crystal; symmetry; system; theory; result
CuFe2S3; Pnma, #62; -; GGA-PBEsol; "lattice constant a 5.857 Å; lattice constant b 9.593 Å; lattice constant c 6.249 Å"
AuBa6Pt2; P-31m, #162; La dopant on a Ba site (LaBa), 1/18 substitution; r²SCAN; "lattice constant a 8.015 Å; lattice constant c 7.630 Å; mean distance from the doped site to its 3 nearest neighbours 2.894 Å; change in volume per atom -1.151 %"
Au2BaGa2; I4/mmm, #139; -; r²SCAN; "lattice constant a 4.572 Å; lattice constant c 11.10 Å"
ordered Ge0.5Si0.5O2; Cc, #9; -; r²SCAN; "lattice constant a 9.087 Å; lattice constant b 4.835 Å; lattice constant c 8.775 Å; density 3.117 g/cm³; mean distance to the nearest neighbour 1.632 Å; β of the conventional cell 114.4 °"